First-principles data

With HSE06, we obtain for v_Al in ordered Ga1.5Al0.5O3 (R-3, No. 148) a triple acceptor level (−3/−2) above Ev of 2.04 eV and a triple acceptor level (−3/−2) below Ec of 3.25 eV.
Calculations on v_Tm in Na3Tm2InSe6 (C2/m, No. 12) with HSE06 (remark: 4f levels left out) yield a transition level (+1/+3) above Ev of 0.42 eV and a transition level (+1/+3) below Ec of 1.78 eV.
Calculations on Al vacancy in wurtzite AlN (P63mc) with PBE0 (remark: v_Al can rearrange into a lower defect) yield a donor level (0/+1) above Ev of 1.41 eV, an acceptor level (−1/0) above Ev of 2.39 eV, a double acceptor level (−2/−1) above Ev of 2.77 eV and a triple acceptor level (−3/−2) above Ev of 3.22 eV.
With r2SCAN+rVV10 with HSE06 band edges, we obtain for Ti_V in V2O5 (C2/m, No. 12) a double donor level (+1/+2) above Ev of 1.13 eV, a transition level (−1/+1) above Ev of 1.45 eV and a transition level (−1/+1) below Ec of 1.69 eV.
With r2SCAN+rVV10 with HSE06 band edges, we obtain for In_Cd in Cd2ZnSe2S (Cmc2_1, No. 36) a donor level (0/+1) above Ev of 2.00 eV and a donor level (0/+1) below Ec of 0.02 eV.
Calculations on Te_Zn in ordered Cd0.75Zn0.25Te (I-42m, No. 121) with DD-RSH-CAM (remark: further charges may be stable) yield a double donor level (+1/+2) above Ev of 0.35 eV, a double donor level (+1/+2) below Ec of 1.77 eV, a donor level (0/+1) above Ev of 0.64 eV, a donor level (0/+1) below Ec of 1.48 eV, a transition level (−2/0) above Ev of 1.58 eV and a transition level (−2/0) below Ec of 0.54 eV.
With HSE06, we obtain for P_i in ordered InAs0.875P0.125 (F-43m, No. 216) a donor level (0/+1) above Ev of 0.40 eV and a donor level (0/+1) below Ec of 0.13 eV.
Calculations on the Ti_Si-Si_C associate in 4H-SiC with r2SCAN yield a transition level (+1/+3) above Ev of -0.21 eV, a donor level (0/+1) above Ev of 0.36 eV and an acceptor level (−1/0) above Ev of 2.56 eV.
Calculations on S_Cl in Suzuki-type Na6CdCl8 (at (0.24, 0, 0) on a 24e lattice site) with HSE06 yield an acceptor level (−1/0) above Ev of 2.50 eV and an acceptor level (−1/0) below Ec of 3.09 eV.
With r2SCAN with HSE06 band edges, we obtain for N on O's site in Ti2SnO6 (P-31m) a triple donor level (+2/+3) above Ev of 1.09 eV and a triple donor level (+2/+3) below Ec of 2.39 eV.
With HSE06, we obtain for Li_Ca in Ca4AsPO (I4mm, No. 107) (site 4b, x/a = 0, y/b = 0.5, z/c = 0.17) an acceptor level (−1/0) above Ev of 0.02 eV and an acceptor level (−1/0) below Ec of 2.01 eV.
Calculations on interstitial H in YP5O14 (C2/c) with HSE06 yield a transition level (−1/+1) above Ev of 4.01 eV and a transition level (−1/+1) below Ec of 3.49 eV.
Calculations on In on Si's site in α-Si3N4 (P31c) (site 6c at 0.08 0.51 0) with r2SCAN with HSE06 band edges (remark: further charges may be stable) yield an acceptor level (−1/0) above Ev of 1.00 eV and an acceptor level (−1/0) below Ec of 5.13 eV.
Calculations on Al_Nb in monoclinic AlNbO4 with r2SCAN with HSE06 band edges yield a double donor level (+1/+2) above Ev of 0.14 eV, a double donor level (+1/+2) below Ec of 4.98 eV, a transition level (−1/+1) above Ev of 1.69 eV, a transition level (−1/+1) below Ec of 3.43 eV, a double acceptor level (−2/−1) above Ev of 2.66 eV and a double acceptor level (−2/−1) below Ec of 2.45 eV.
Calculations on Ge vacancy in Be2Ge2AsP3 (C2) with HSE06 (remark: further charges may be stable) yield a donor level (0/+1) above Ev of 0.25 eV and a donor level (0/+1) below Ec of 1.23 eV.
Calculations on Ti_i in monoclinic HfO2 with DD-RSH-CAM yield a double acceptor level (−2/−1) above Ev of 6.23 eV and a double acceptor level (−2/−1) below Ec of 0.64 eV.